Calculated properties

Task: estimate the r²SCAN+rVV10 result for Ba2Ca2P2O (space group I4/mmm).
Answer: volume per atom 25.4 Å³/atom

Q: What does PBE give for LiLaEuTe3 (space group Cmcm)?
A: The volume per atom is 32.7 Å³/atom.

Task: estimate the r²SCAN+rVV10 result for PtVO4 (space group I41md).
Answer: ΔHf -1.70 eV/atom

Task: estimate the derived from r²SCAN and from the RPA on formation and cohesion (on PBE's orbitals) result for ZrPtH (space group P4/nmm).
Answer: RPA correction to the formation energy 0.06 eV/atom

Q: What does r²SCAN give for EuZnSi (space group P6_3/mmc)?
A: The G-modulus is 48.3 GPa and the Young modulus is 114 GPa.

Task: estimate the r²SCAN+D4 result for GaF3 (space group R-3).
Answer: ΔHf -2.83 eV/atom
As measured, GaF3 (hexagonal, R-3c) has a formation enthalpy of -1163 kJ/mol.

Task: estimate the r²SCAN result for VSO4·H2O (space group C2/c) (remark: the magnetic order is undecided).
Answer: maximum atomic magnetic moment μ_max 2.26 μ_B, saturation magnetic polarisation Js 0.38 T and lowest energy among non-FM spin configurations, referenced to FM 0.0 meV per magnetic atom

Q: What does PBE give for HfNiGe (space group Pnma)?
A: The bulk modulus B0 is 159 GPa.

Q: What does r²SCAN+U give for Cs3Ni2AsO2(AsO4)2 (space group P1)?
A: The ΔHf is -1.65 eV/atom.

Q: What does r²SCAN give for Gd2Ru3Os (space group P63/mmc)?
A: The ΔHf is -0.25 eV/atom.

Q: What does the learned potential PET-MAD, at its own relaxed structure and not DFT's give for Ca5La3As6 (space group R3)?
A: The MLIP-relaxed volume is 26.91 Å³/atom, the MLIP formation energy (MLIP-relaxed structures) is -1.513 eV/atom and the ΔE_MLIP vs. competing phases (all phases MLIP-relaxed) is 10 meV atom⁻¹.

Q: What does PBE give for BeCN2 (space group I-4m2) (compare: structure)?
A: The DFT-PBE atomic volume is 9.66 Å³/atom and the ΔEf (PBE) is -0.427 eV/atom.